Calculated properties

* TiSi(110)/trigonal GeO2(10-11): r2SCAN+rVV10 (remark: this method failed a lab check: work of separation) work of separation 1.72 J/m2
* Te substituting for Ge at the Al(001)/Ge(001) interface, 1.55×10¹⁴ per cm²: DFT (r2SCAN) (remark: a lone dopant may differ; an idealized interface; this method failed its lab check) electron Schottky barrier height shift, doped minus undoped -0.02 eV